Relaxed structures from a DFT study of V on Si's site at the Frank partial of vacancy type in Si (Fd-3m)

They can include metastable forms and reference structures, such as a clean host or a free molecule. Learned potentials proposed many of the starting structures, and made any amorphous part.

The defect in the dipole's cell (Si615V, net moment 3 μB), relaxed in r2SCAN:
616
Lattice="21.269 -20.057 -2.2998 19.0102 20.057 1.6686 0 0 15.3992" pbc="T T T"
Si 31.857 -7.049 -0.562
Si 34.036 -6.048 -0.589
Si 34.044 -3.653 -0.611
Si 29.593 -3.139 -0.619
Si 36.278 -2.791 -0.617
Si 29.708 -10.581 -0.457
Si 27.48 -6.802 -0.465
Si 27.52 -4.43 -0.477
Si 22.993 -13.381 -0.365
Si 23.022 -11.029 -0.374
Si 25.251 -10.156 -0.408
Si 25.284 -7.797 -0.416
Si 20.725 -7.303 -0.372
Si 20.718 -4.996 -0.372
Si 16.336 -4.172 -0.354
Si 22.917 -4.22 -0.395
Si 18.587 -1.136 -0.388
Si 18.434 -17.279 -0.331
Si 20.708 -16.524 -0.344
Si 20.736 -14.173 -0.341
Si 16.165 -13.332 -0.294
Si 16.185 -10.969 -0.292
Si 18.468 -10.348 -0.332
Si 18.485 -8.029 -0.344
Si 14.009 -6.887 -0.296
Si 14.03 -4.551 -0.335
Si 22.745 -1.942 -0.31
Si 24.85 -1.11 -0.331
Si 11.745 -9.732 -0.189
Si 11.721 -7.34 -0.161
Si 7.357 -6.056 -0.08
Si 7.392 -3.636 -0.041
Si 9.662 -2.886 -0.047
Si 2.821 -0.379 0.044
Si 24.805 1.145 -0.028
Si 7.317 0.445 0.13
Si 27.09 1.359 0.054
Si 9.553 -0.344 0.242
Si 30.679 0.369 1.102
Si 32.923 -0.435 1.22
Si 30.727 -3.886 1.319
Si 32.906 -2.872 1.313
Si 13.181 -1.364 1.273
Si 39.703 -0.381 1.309
Si 37.455 0.393 1.287
Si 30.717 -6.313 1.364
Si 15.459 -1.139 1.426
Si 30.574 2.875 1.405
Si 32.851 3.644 1.39
Si 32.897 6.06 1.424
Si 26.367 -13.246 1.531
Si 26.393 -10.868 1.515
Si 28.571 -9.862 1.476
Si 21.883 -7.99 1.548
Si 28.605 -7.468 1.466
Si 24.106 -7.155 1.518
Si 24.101 -4.832 1.517
Si 26.299 -3.953 1.465
Si 19.581 -1.927 1.544
Si 15.454 1.126 1.527
Si 28.531 7.33 1.51
Si 28.507 9.722 1.526
Si 21.86 -17.286 1.578
Si 24.119 -16.485 1.568
Si 17.31 -14.129 1.618
Si 24.139 -14.12 1.557
Si 19.587 -13.426 1.589
Si 19.614 -11.087 1.586
Si 21.866 -10.321 1.556
Si 15.083 -10.117 1.64
Si 15.089 -7.767 1.623
Si 17.381 -7.252 1.584
Si 17.407 -4.953 1.571
Si 19.624 -4.231 1.556
Si 12.964 -3.653 1.59
Si 26.048 -1.68 1.561
Si 21.712 -1.14 1.592
Si 17.567 1.944 1.613
Si 26.203 4.567 1.648
Si 26.238 6.897 1.622
Si 24.079 10.977 1.625
Si 24.093 13.339 1.63
Si 12.805 -10.686 1.717
Si 21.849 1.156 1.737
Si 23.954 3.995 1.737
Si 17.366 4.222 1.686
Si 12.777 4.421 1.738
Si 19.566 4.993 1.687
Si 19.551 7.3 1.687
Si 14.993 7.803 1.716
Si 21.792 8.019 1.674
Si 15.022 10.163 1.714
Si 21.802 10.343 1.66
Si 17.251 11.038 1.69
Si 17.28 13.391 1.685
Si 19.537 14.182 1.668
Si 19.565 16.534 1.672
Si 21.837 17.293 1.664
Si 8.411 -7.003 1.828
Si 10.654 -6.374 1.788
Si 10.661 -3.953 1.835
Si 12.801 6.8 1.751
Si 10.563 10.604 1.762
Si 3.977 -3.552 1.913
Si 6.248 -2.801 1.901
Si 3.994 2.805 1.943
Si 10.691 3.155 1.93
Si 6.229 3.668 1.933
Si 6.238 6.064 1.903
Si 8.415 7.069 1.872
Si 6.199 -0.385 2.029
Si 3.961 0.41 1.981
Si 27.529 0.095 2.063
Si 24.085 1.659 2.105
Si 10.573 0.686 2.224
Si 29.652 -0.651 2.995
Si 12.616 -0.11 3.14
Si 34.05 -3.661 3.235
Si 29.569 -3.142 3.235
Si 36.283 -2.792 3.231
Si 36.313 -0.397 3.197
Si 34.073 0.397 3.156
Si 31.858 -7.046 3.289
Si 34.04 -6.054 3.26
Si 24.781 -0.894 3.292
Si 34.019 2.814 3.287
Si 36.291 3.563 3.268
Si 29.709 -10.581 3.395
Si 25.249 -10.151 3.446
Si 25.279 -7.791 3.439
Si 27.459 -6.776 3.404
Si 27.492 -4.392 3.396
Si 22.943 -4.168 3.448
Si 16.455 -1.901 3.372
Si 14.244 1.585 3.446
Si 29.446 3.809 3.381
Si 29.543 6.324 3.413
Si 31.805 6.97 3.359
Si 18.436 -17.279 3.516
Si 20.709 -16.523 3.506
Si 20.737 -14.172 3.508
Si 22.993 -13.379 3.485
Si 16.178 -13.319 3.549
Si 23.022 -11.027 3.477
Si 18.479 -10.331 3.516
Si 18.499 -8.01 3.504
Si 20.74 -7.274 3.477
Si 20.739 -4.96 3.475
Si 14.033 -4.548 3.515
Si 16.339 -4.17 3.496
Si 22.746 -1.875 3.524
Si 18.597 -1.136 3.471
Si 18.59 1.163 3.535
Si 25.167 10.113 3.541
Si 27.441 10.664 3.469
Si 16.195 -10.956 3.555
Si 14.013 -6.883 3.554
Si 20.744 1.921 3.611
Si 27.031 3.573 3.618
Si 13.978 3.868 3.638
Si 20.667 4.227 3.605
Si 16.167 4.816 3.618
Si 22.895 4.914 3.613
Si 16.162 7.143 3.634
Si 22.894 7.222 3.586
Si 25.17 7.769 3.559
Si 18.389 7.989 3.613
Si 18.404 10.321 3.611
Si 13.883 10.883 3.645
Si 20.659 11.089 3.588
Si 13.909 13.259 3.632
Si 20.684 13.43 3.587
Si 16.136 14.133 3.613
Si 22.959 14.14 3.563
Si 16.157 16.497 3.606
Si 18.415 17.297 3.6
Si 11.75 -9.723 3.658
Si 11.725 -7.333 3.687
Si 11.666 7.496 3.689
Si 11.701 9.886 3.682
Si 7.357 -6.056 3.769
Si 7.392 -3.636 3.808
Si 9.662 -2.886 3.802
Si 28.361 1.473 3.81
Si 9.547 3.901 3.849
Si 9.556 6.334 3.796
Si 2.822 -0.38 3.895
Si 0.574 0.393 3.872
V 25.929 1.136 3.928
Si 7.366 2.882 3.861
Si 7.316 0.444 3.979
Si 9.553 -0.344 4.091
Si 30.788 0.341 4.98
Si 13.182 -1.363 5.122
Si 33.009 -0.456 5.076
Si 37.456 0.393 5.135
Si 30.718 -6.31 5.216
Si 30.725 -3.882 5.163
Si 32.919 -2.885 5.159
Si 39.704 -0.382 5.157
Si 30.621 2.878 5.249
Si 32.886 3.663 5.231
Si 28.57 -9.86 5.325
Si 28.604 -7.465 5.311
Si 26.247 -3.655 5.253
Si 15.46 -1.138 5.275
Si 32.911 6.077 5.262
Si 28.54 7.354 5.349
Si 21.861 -17.285 5.428
Si 24.119 -16.484 5.418
Si 24.139 -14.12 5.407
Si 19.592 -13.416 5.437
Si 26.367 -13.246 5.381
Si 19.622 -11.074 5.435
Si 26.393 -10.867 5.364
Si 21.876 -10.297 5.403
Si 21.899 -7.958 5.397
Si 17.397 -7.236 5.434
Si 24.123 -7.092 5.362
Si 17.424 -4.938 5.419
Si 24.121 -4.749 5.368
Si 19.643 -4.214 5.409
Si 12.966 -3.652 5.439
Si 19.627 -1.91 5.398
Si 25.987 -1.281 5.39
Si 15.459 1.127 5.374
Si 28.513 9.738 5.381
Si 17.314 -14.122 5.465
Si 15.106 -10.092 5.489
Si 15.106 -7.747 5.473
Si 21.765 -1.116 5.465
Si 21.881 1.18 5.499
Si 24.097 1.844 5.469
Si 17.573 1.944 5.452
Si 17.367 4.222 5.531
Si 19.566 4.997 5.527
Si 26.254 6.925 5.489
Si 19.552 7.303 5.533
Si 21.794 8.017 5.513
Si 21.803 10.34 5.505
Si 17.253 11.037 5.54
Si 24.08 10.977 5.474
Si 24.093 13.339 5.48
Si 17.282 13.39 5.535
Si 19.538 14.181 5.517
Si 19.566 16.533 5.522
Si 21.838 17.292 5.514
Si 12.833 -10.645 5.566
Si 10.656 -6.371 5.637
Si 23.92 4.129 5.561
Si 12.777 4.421 5.588
Si 26.188 4.606 5.555
Si 12.802 6.799 5.602
Si 14.994 7.803 5.566
Si 15.024 10.163 5.565
Si 10.564 10.605 5.614
Si 8.411 -6.997 5.68
Si 10.662 -3.95 5.685
Si 8.415 7.069 5.723
Si 3.978 -3.553 5.764
Si 6.249 -2.801 5.751
Si 3.962 0.41 5.831
Si 3.995 2.805 5.793
Si 10.693 3.152 5.781
Si 6.23 3.668 5.783
Si 6.238 6.064 5.754
Si 6.2 -0.386 5.88
Si 27.734 0.231 5.861
Si 10.573 0.685 6.074
Si 29.726 -0.676 6.822
Si 12.618 -0.11 6.989
Si 34.102 0.403 7.018
Si 31.859 -7.048 7.138
Si 34.04 -6.053 7.112
Si 34.051 -3.66 7.089
Si 29.575 -3.126 7.078
Si 36.285 -2.791 7.082
Si 36.333 -0.396 7.058
Si 34.029 2.817 7.135
Si 36.299 3.569 7.118
Si 29.709 -10.581 7.241
Si 27.441 -6.709 7.206
Si 27.444 -4.294 7.188
Si 16.468 -1.895 7.216
Si 29.625 3.98 7.204
Si 29.621 6.4 7.245
Si 31.865 7.023 7.207
Si 22.994 -13.373 7.332
Si 23.024 -11.018 7.323
Si 25.25 -10.135 7.287
Si 25.279 -7.769 7.279
Si 20.737 -7.284 7.329
Si 20.734 -4.977 7.33
Si 16.346 -4.164 7.344
Si 22.933 -4.188 7.315
Si 18.612 -1.131 7.314
Si 14.245 1.585 7.292
Si 27.441 10.673 7.321
Si 18.44 -17.276 7.368
Si 20.712 -16.519 7.355
Si 20.739 -14.168 7.357
Si 16.182 -13.32 7.401
Si 16.197 -10.957 7.405
Si 18.479 -10.335 7.366
Si 18.498 -8.016 7.355
Si 14.018 -6.877 7.404
Si 14.039 -4.542 7.365
Si 22.783 -1.908 7.383
Si 24.874 -1.025 7.418
Si 18.627 1.169 7.36
Si 20.787 1.936 7.406
Si 27.317 3.711 7.445
Si 22.891 7.246 7.441
Si 25.171 7.784 7.415
Si 25.167 10.125 7.398
Si 20.661 11.087 7.436
Si 20.685 13.428 7.437
Si 22.96 14.14 7.414
Si 11.758 -9.714 7.509
Si 11.729 -7.325 7.537
Si 13.981 3.868 7.487
Si 20.646 4.238 7.459
Si 16.17 4.815 7.466
Si 22.855 4.946 7.464
Si 16.164 7.142 7.483
Si 11.668 7.495 7.54
Si 18.39 7.988 7.462
Si 11.702 9.886 7.533
Si 18.405 10.321 7.461
Si 13.884 10.882 7.496
Si 13.91 13.259 7.484
Si 16.138 14.132 7.464
Si 16.158 16.497 7.456
Si 18.417 17.296 7.451
Si 7.358 -6.052 7.621
Si 24.833 1.239 7.592
Si 9.558 6.333 7.646
Si 7.392 -3.633 7.66
Si 9.662 -2.884 7.652
Si 2.821 -0.38 7.744
Si 0.574 0.393 7.722
Si 7.366 2.882 7.711
Si 9.547 3.9 7.699
Si 7.317 0.444 7.831
Si 27.117 1.425 7.761
Si 9.556 -0.343 7.943
Si 30.737 0.371 8.8
Si 32.969 -0.429 8.904
Si 30.724 -3.879 9.01
Si 32.909 -2.866 9.004
Si 13.188 -1.361 8.97
Si 39.711 -0.381 9.011
Si 37.467 0.396 8.992
Si 28.588 -7.432 9.128
Si 30.715 -6.305 9.057
Si 15.467 -1.137 9.12
Si 30.616 2.911 9.088
Si 32.886 3.655 9.078
Si 32.918 6.076 9.115
Si 26.365 -13.24 9.226
Si 26.391 -10.859 9.207
Si 28.562 -9.838 9.154
Si 21.894 -7.975 9.249
Si 24.119 -7.122 9.219
Si 24.12 -4.794 9.228
Si 26.3 -3.824 9.19
Si 19.623 -1.914 9.248
Si 15.473 1.128 9.211
Si 28.553 7.354 9.199
Si 28.521 9.742 9.226
Si 21.859 -17.284 9.279
Si 24.118 -16.482 9.267
Si 17.314 -14.124 9.318
Si 24.138 -14.117 9.255
Si 19.592 -13.42 9.288
Si 19.62 -11.08 9.286
Si 21.873 -10.308 9.255
Si 15.105 -10.095 9.339
Si 15.105 -7.749 9.322
Si 17.395 -7.239 9.283
Si 17.419 -4.941 9.27
Si 19.638 -4.22 9.26
Si 12.967 -3.649 9.289
Si 26.076 -1.534 9.346
Si 21.766 -1.137 9.309
Si 17.59 1.945 9.283
Si 26.263 6.914 9.332
Si 24.078 10.983 9.33
Si 24.093 13.344 9.333
Si 12.832 -10.648 9.416
Si 21.729 1.163 9.383
Si 17.36 4.22 9.384
Si 23.941 4.201 9.395
Si 12.78 4.419 9.438
Si 26.246 4.583 9.374
Si 19.555 4.998 9.384
Si 19.552 7.305 9.384
Si 14.997 7.8 9.417
Si 21.791 8.029 9.369
Si 15.026 10.161 9.416
Si 21.801 10.349 9.361
Si 17.255 11.036 9.391
Si 17.283 13.389 9.386
Si 19.54 14.176 9.369
Si 19.567 16.53 9.373
Si 21.838 17.292 9.364
Si 8.413 -6.998 9.529
Si 10.657 -6.369 9.488
Si 10.664 -3.949 9.534
Si 23.866 1.934 9.533
Si 12.805 6.797 9.452
Si 10.565 10.604 9.463
Si 3.976 -3.55 9.615
Si 6.248 -2.8 9.602
Si 3.994 2.805 9.643
Si 10.695 3.152 9.63
Si 6.229 3.668 9.632
Si 6.238 6.064 9.603
Si 8.415 7.068 9.571
Si 6.198 -0.385 9.729
Si 27.693 0.154 9.725
Si 3.959 0.41 9.682
Si 10.58 0.685 9.926
Si 29.717 -0.663 10.664
Si 12.63 -0.103 10.838
Si 34.045 -3.652 10.934
Si 29.589 -3.129 10.932
Si 36.281 -2.79 10.929
Si 36.318 -0.395 10.899
Si 34.082 0.403 10.856
Si 31.856 -7.046 10.982
Si 34.036 -6.048 10.957
Si 34.027 2.818 10.986
Si 36.298 3.568 10.969
Si 29.704 -10.571 11.075
Si 25.251 -10.15 11.141
Si 25.285 -7.79 11.135
Si 27.472 -6.777 11.087
Si 27.505 -4.399 11.088
Si 16.459 -1.9 11.066
Si 14.27 1.586 11.141
Si 29.616 3.974 11.058
Si 29.62 6.394 11.1
Si 31.864 7.019 11.058
Si 18.43 -17.278 11.221
Si 20.706 -16.523 11.207
Si 20.735 -14.172 11.209
Si 22.992 -13.379 11.184
Si 23.023 -11.027 11.175
Si 18.474 -10.342 11.216
Si 18.492 -8.023 11.205
Si 20.731 -7.296 11.179
Si 20.725 -4.989 11.18
Si 14.034 -4.547 11.214
Si 16.339 -4.169 11.194
Si 22.924 -4.208 11.163
Si 22.758 -1.929 11.24
Si 18.602 -1.135 11.163
Si 18.562 1.165 11.234
Si 25.171 10.117 11.245
Si 27.444 10.669 11.169
Si 16.177 -13.325 11.252
Si 16.193 -10.962 11.256
Si 14.014 -6.882 11.253
Si 24.863 -1.099 11.268
Si 20.703 1.935 11.3
Si 27.313 3.683 11.299
Si 13.98 3.865 11.339
Si 20.655 4.24 11.305
Si 16.167 4.81 11.32
Si 22.87 4.961 11.323
Si 16.165 7.139 11.335
Si 22.887 7.257 11.301
Si 25.175 7.772 11.264
Si 18.392 7.986 11.316
Si 18.405 10.319 11.314
Si 13.885 10.882 11.346
Si 20.661 11.081 11.296
Si 13.911 13.258 11.334
Si 20.685 13.425 11.293
Si 16.138 14.132 11.314
Si 22.958 14.143 11.265
Si 16.159 16.497 11.306
Si 18.417 17.297 11.3
Si 11.754 -9.721 11.36
Si 11.726 -7.331 11.387
Si 11.668 7.494 11.388
Si 11.703 9.884 11.381
Si 7.357 -6.055 11.47
Si 7.392 -3.635 11.508
Si 9.662 -2.886 11.502
Si 24.845 1.158 11.477
Si 9.548 3.899 11.548
Si 9.558 6.332 11.493
Si 2.821 -0.379 11.598
Si 0.573 0.395 11.577
Si 27.121 1.391 11.604
Si 7.367 2.882 11.56
Si 7.318 0.444 11.678
Si 9.555 -0.344 11.79
Si 30.732 0.364 12.647
Si 13.182 -1.362 12.818
Si 32.964 -0.427 12.755
Si 37.445 0.394 12.843
Si 30.72 -6.315 12.91
Si 30.733 -3.885 12.861
Si 32.913 -2.865 12.857
Si 39.697 -0.38 12.861
Si 30.612 2.903 12.941
Si 32.881 3.65 12.929
Si 28.574 -9.872 13.015
Si 28.614 -7.485 12.996
Si 26.305 -3.861 13.038
Si 15.46 -1.139 12.971
Si 32.913 6.07 12.968
Si 21.86 -17.286 13.127
Si 24.118 -16.485 13.117
Si 24.139 -14.121 13.105
Si 19.585 -13.426 13.14
Si 26.367 -13.248 13.078
Si 19.614 -11.086 13.137
Si 26.393 -10.871 13.06
Si 21.869 -10.316 13.105
Si 21.889 -7.984 13.099
Si 17.387 -7.246 13.133
Si 24.116 -7.137 13.068
Si 17.41 -4.948 13.12
Si 24.117 -4.811 13.074
Si 19.628 -4.229 13.107
Si 12.964 -3.652 13.137
Si 19.604 -1.924 13.099
Si 15.468 1.126 13.085
Si 28.548 7.345 13.052
Si 28.516 9.734 13.077
Si 17.305 -14.129 13.171
Si 15.098 -10.102 13.19
Si 15.098 -7.757 13.173
Si 26.081 -1.573 13.181
Si 21.744 -1.152 13.161
Si 21.71 1.149 13.241
Si 17.584 1.942 13.175
Si 17.363 4.218 13.236
Si 26.243 4.562 13.229
Si 19.561 4.994 13.234
Si 26.26 6.897 13.182
Si 19.552 7.301 13.239
Si 21.796 8.006 13.243
Si 21.804 10.333 13.221
Si 17.252 11.036 13.242
Si 24.078 10.979 13.175
Si 24.092 13.341 13.18
Si 17.281 13.39 13.237
Si 19.537 14.181 13.219
Si 19.565 16.533 13.223
Si 21.837 17.293 13.215
Si 12.825 -10.658 13.267
Si 10.654 -6.375 13.338
Si 23.939 4.174 13.251
Si 12.778 4.418 13.288
Si 12.803 6.797 13.301
Si 14.995 7.801 13.266
Si 15.024 10.161 13.266
Si 10.563 10.606 13.308
Si 8.41 -7.003 13.378
Si 10.661 -3.953 13.385
Si 23.849 1.904 13.391
Si 6.237 6.067 13.449
Si 8.412 7.075 13.411
Si 3.978 -3.552 13.464
Si 6.249 -2.801 13.451
Si 3.963 0.411 13.531
Si 3.995 2.807 13.492
Si 10.693 3.152 13.481
Si 6.229 3.67 13.48
Si 6.201 -0.385 13.579
Si 27.68 0.128 13.577
Si 10.573 0.684 13.774
Si 29.707 -0.674 14.506
Si 12.618 -0.112 14.689
Si 34.056 0.397 14.721
Si 36.301 -0.396 14.758
Si 34.008 2.813 14.845
Si 36.284 3.563 14.823
Si 16.446 -1.902 14.917
Si 29.607 3.961 14.913
Si 31.853 7.008 14.911
Si 14.243 1.584 14.996
Si 29.607 6.382 14.956
Si 27.439 10.663 15.019
Si 18.608 1.162 15.11
Si 25.168 7.77 15.106
Si 25.164 10.114 15.089
Si 20.658 11.089 15.141
Si 20.684 13.431 15.139
Si 22.959 14.141 15.113
Si 18.412 17.298 15.15
Si 20.767 1.923 15.199
Si 27.306 3.653 15.153
Si 13.979 3.867 15.189
Si 20.654 4.226 15.156
Si 16.169 4.814 15.17
Si 22.884 4.878 15.214
Si 16.162 7.141 15.184
Si 22.899 7.198 15.17
Si 11.666 7.497 15.236
Si 18.389 7.987 15.166
Si 11.699 9.887 15.229
Si 18.404 10.32 15.162
Si 13.88 10.884 15.194
Si 13.905 13.262 15.182
Si 16.134 14.134 15.163
Si 16.153 16.499 15.156
Si 9.553 6.34 15.34
Si 0.572 0.393 15.422
Si 7.365 2.884 15.409
Si 9.545 3.905 15.396
